DFT results

## Si3Ge2Sn (P3m1), -1% uniaxial strain along [1-100]
PBE results
density of states within about 0.2 eV of the Fermi level: 0.079 states/eV per atom
energy relative to the unstrained cell: 0.849 meV/atom
uniaxial stress, positive in tension: -0.995 GPa

## 2H-Ag
AM05 results
density of states within about 0.2 eV of the Fermi level: 0.279 states/eV per atom
mean Fermi velocity: 12.86 10⁵ m/s